Compound	Case	Method	Remark	Initial-state O 1s binding energy relative to the average for oxygen in the defect-free film [eV]	Initial-state contribution to the O 1s binding energy shift, referenced to the same atom with no defect present [eV]
non-crystalline InGaZnO4 formed by cooling at 270 kelvin per picosecond	O atom (bonded to 2 In and 2 Zn; 3.40 Å from the defect) at an O vacancy (charge 0; the missing O was bonded to 2 In and 1 Zn; nearest metals Zn at 1.7 Å, In at 1.8 Å, In at 2.3 Å, Ga at 3.2 Å and Ga at 3.2 Å)	r2SCAN meta-GGA	not checked against measurements; a learned potential made the glass; with the core hole its sign may differ	-0.15	0.10